First-principles data

1. Ge3Si (space group C2/m): r²SCAN (remark: without LO-TO splitting) highest phonon wavenumber at q = 0 (without LO–TO splitting) 401 cm-1
2. MgGa2GeN4 (space group I-42m), under uniaxial strain of -1% in the [001] direction: BEEF-vdW (remark: without LO-TO splitting) highest phonon wavenumber at q = 0 (without LO–TO splitting) 679 cm-1
3. Ba3SrTa2O9 (space group P-3m1), biaxially strained by +1% in the (0001) plane: GGA-PBEsol (remark: without LO-TO splitting) highest phonon wavenumber at q = 0 (without LO–TO splitting) 824 cm-1
4. VF5 (space group P4/n), pressurized to 1.5 GPa: rVV10 (remark: without LO-TO splitting) highest phonon wavenumber at q = 0 (without LO–TO splitting) 738 cm-1
5. NaNbS3 (space group R-3): AM05 (remark: without LO-TO splitting) highest phonon wavenumber at q = 0 (without LO–TO splitting) 401 cm-1
6. CsBe4P3 (space group P4/mmm), under uniaxial strain of +1% in the [100] direction: r²SCAN (remark: without LO-TO splitting) highest phonon wavenumber at q = 0 (without LO–TO splitting) 612 cm-1
7. VFe3 (space group Pm-3m): GGA-PBEsol (remark: doubtful; without LO-TO splitting) highest phonon wavenumber at q = 0 (without LO–TO splitting) 331 cm-1
8. TiCr3Al2 (space group P4/mmm): GGA-PBEsol (remark: without LO-TO splitting) highest phonon wavenumber at q = 0 (without LO–TO splitting) 328 cm-1
9. BaSrZn2SiGa (space group P3m1): PET-MAD-S 1.6 (machine-learned potential) (remark: without LO-TO splitting) highest phonon wavenumber at q = 0 (without LO–TO splitting) 257 cm-1
10. Al2PSb (space group R3m), +2.25% uniaxial strain along [0001]: MACE-MPA-0 (machine-learned potential) (remark: without LO-TO splitting) highest phonon wavenumber at q = 0 (without LO–TO splitting) 406 cm-1
11. PdPbBr6 (space group R-3m): GGA-PBEsol (remark: without LO-TO splitting) highest phonon wavenumber at q = 0 (without LO–TO splitting) 238 cm-1
12. SrBeSbH (space group P3m1), under uniaxial strain of -1.5% in the [0001] direction: HSE (remark: without LO-TO splitting) highest phonon wavenumber at q = 0 (without LO–TO splitting) 1525 cm-1
13. Pt7Ga (space group Fm-3m): GGA-PBEsol (remark: without LO-TO splitting) highest phonon wavenumber at q = 0 (without LO–TO splitting) 209 cm-1
14. BaAgAuF6 (space group C2), +2.25% shear deformation between [001] and [010]: SevenNet-l3i5 (machine-learned potential) (remark: without LO-TO splitting) highest phonon wavenumber at q = 0 (without LO–TO splitting) 533 cm-1
15. MgCd2S3 (space group P-3m1): GGA-PBEsol (remark: without LO-TO splitting) highest phonon wavenumber at q = 0 (without LO–TO splitting) 316 cm-1
16. Mg2CdZnO4 (space group I-42m), biaxially strained by +1.6% in the (001) plane: r²SCAN+D3(BJ) (remark: without LO-TO splitting) highest phonon wavenumber at q = 0 (without LO–TO splitting) 534 cm-1